Simulation summary

Within r2SCAN, Ta substituting for Nb in TiNbGe4 (F222) (25% Ta) is found to have a D(E) averaged from about 0.4 eV below to about 0.4 eV above EF of 0.340 states/eV per atom.

Nb2CAs MAX phase was studied in LAK, where its D(E) averaged from about 0.4 eV below to about 0.4 eV above EF equals 0.329 states/eV per atom.

A neutral Nb-on-Bi antisite in Nb6BiSb (Pm-3) (32-atom cell) was studied in r²SCAN+SOC, where its D(E) averaged from about 0.4 eV below to about 0.4 eV above EF equals 0.734 states/eV per atom.

Within PBE+D3(BJ), antimony at the tellurium position in Ti3Se4Te2 (P-3m1) (site fraction 1/8) is found to have a D(E) averaged from about 0.4 eV below to about 0.4 eV above EF of 0.425 states/eV per atom.

Within PBEsol, Ti2Zn5Rh (I4/mmm) is found to have a D(E) averaged from about 0.4 eV below to about 0.4 eV above EF of 0.800 states/eV per atom.

Phosphorus at the sulfur position (4-fold site) in AgTaS3 (Cmcm) (site fraction 1/18) was studied in PBEsol, where its D(E) averaged from about 0.4 eV below to about 0.4 eV above EF equals 0.150 states/eV per atom.

Within LDA, niobium at the tantalum position in TaMoC2 (P-6m2) (site fraction 1/9) is found to have a D(E) averaged from about 0.4 eV below to about 0.4 eV above EF of 0.478 states/eV per atom.

Arsenic at the germanium position in CdCuGe (Ima2) (site fraction 1/8) was studied in PBE, where its D(E) averaged from about 0.4 eV below to about 0.4 eV above EF equals 0.341 states/eV per atom.